Simulation summary

Crystal, Space group, Theory, Magnetic moment [Bohr magnetons per atom]
Rh6PbAs4, P-6m2, r²SCAN, 0.0
NiPd4GaSn2, I4/mcm, r²SCAN, 0.0
BaTaMoP2, I-4m2, r²SCAN, 0.0
CaIn2Se4, R-3m, r2SCAN+rVV10, 0.0
CaGeO3, R-3, HSE, 0.0
ZnGaSnP3, Cm, HSE, 0.0
CsHfF5, P1, r²SCAN, 0.0
Na2MgSnS4, I-42m, r²SCAN, 0.0
Nb2Se9, P-1, r2SCAN+rVV10, 0.0
GaSbO3, R3m, r²SCAN, 0.0
γ-Be2(BO3)F, -, r2SCAN+rVV10, 0.0
TiTeS, P-3m1, vdW-DF3-opt2, 0.0